According to DFT-r2SCAN, SnCo2Y5 (I4/mcm) has a sizes of spin moments (with spin-orbit coupling, Co) of 1.40 μB. At the DFT-r2SCAN level, Al12SrO19 (P6_3mc) shows an electron effective mass of 0.46 electron masses. At the DFT-r2SCAN level, IrRhLa2B2N2 (P-4m2) shows a states at Fermi level with spin-orbit coupling of 0.20 per eV per atom and a cohesive energy with spin-orbit coupling of 6.41 eV/atom. At the DFT-r2SCAN level, NiCrB3 (Cmcm) shows an electrons per atom (filled shells, Cr 3d) of 5.0, a band centre from the Fermi level (filled shells, Cr 3d) of -2.93 eV, an electrons per atom (filled shells, Ni 3d) of 8.7, a band centre from the Fermi level (filled shells, Ni 3d) of -3.01 eV, an electrons per atom (filled shells, B 2p) of 2.6 and a band centre from the Fermi level (filled shells, B 2p) of -6.03 eV. At the DFT-r2SCAN level, Y2MgCu (Cmcm) shows a formation energy of -0.10 eV per atom. According to DFT-r2SCAN, Ag (Fm-3m) has a plasma frequency of 9.32 eV, a rms Fermi velocity of 14.9 ×10⁵ m/s and a resistivity times mean free path of 8.54 ×10⁻¹⁶ Ω m². Experiment gives it a plasma energy of 9.12 eV (Drude model). At the DFT-HSE06 level, Mn2NiO4 (Fdd2) shows a calculated least direct gap of 2.95 eV. At the DFT-r2SCAN level, Cu4Pt2La3 (C2/m) shows an electrons per atom (filled shells, La 5d) of 2.2, a band centre from the Fermi level (filled shells, La 5d) of -2.69 eV, an electrons per atom (filled shells, La 4f) of 0.2, a band centre from the Fermi level (filled shells, La 4f) of -2.35 eV, an electrons per atom (filled shells, Pt 5d) of 9.1 and a band centre from the Fermi level (filled shells, Pt 5d) of -3.41 eV. According to DFT-HSE06, VNiCa2O6 (P2_1/m) has a sizes of the largest moments within atomic spheres (Ni) of 1.05 μB and a sizes of the largest moments within atomic spheres (O) of 0.19 μB. According to DFT-r2SCAN, ZnAg2Pd3 (Cmmm) has a mean Bader charge (Pd) of -0.23 e, a mean Bader charge (Ag) of 0.09 e and a mean Bader charge (Zn) of 0.52 e. At the DFT-r2SCAN level, GaNi7As2Te2 (I4/mmm) shows a reflectance (450 nm) of 58 %, a reflectance (550 nm) of 64 %, a reflectance (633 nm) of 66 % and a reflectance (650 nm) of 67 %. According to DFT-r2SCAN, Cu3PtPd (C2/m) has a states at the Fermi level of 0.41 per eV per atom.